Computed values

Task: estimate the r2SCAN meta-GGA result for Cu2NiZn5 (I4/mmm).
Answer: ħω_p (intraband, unscreened) 8.01 eV, minimum unscreened ħω_p over polarizations 7.61 eV, lowest volume plasmon energy Ep 13.02 eV, Q_LSP (−ε′/ε″) at 633 nm 0.22, solar absorptance of an opaque sample 26 % and luminous transmittance of a 10 nm thick film 24 %

Task: estimate the r2SCAN meta-GGA result for Ca8IrPd2 (C2/m).
Answer: ħω_p (intraband, unscreened) 2.69 eV, minimum unscreened ħω_p over polarizations 2.51 eV, lowest volume plasmon energy Ep 9.43 eV, Q_LSP (−ε′/ε″) at 633 nm 0.63, solar absorptance of an opaque sample 41 % and luminous transmittance of a 10 nm thick film 45 %

Task: estimate the r2SCAN meta-GGA result for Au5Pd5Pt2 (C2/m).
Answer: ħω_p (intraband, unscreened) 5.35 eV, minimum unscreened ħω_p over polarizations 4.88 eV, Q_LSP (−ε′/ε″) at 633 nm 0.62, solar absorptance of an opaque sample 31 %, luminous transmittance of a 10 nm thick film 27 % and hyperbolic bandwidth 0.00 eV

Task: estimate the r2SCAN meta-GGA result for PtRu2Y3 (P4/mmm).
Answer: ħω_p (intraband, unscreened) 4.69 eV, minimum unscreened ħω_p over polarizations 4.26 eV, lowest volume plasmon energy Ep 11.73 eV, Q_LSP (−ε′/ε″) at 633 nm 0.36, solar absorptance of an opaque sample 40 % and luminous transmittance of a 10 nm thick film 35 %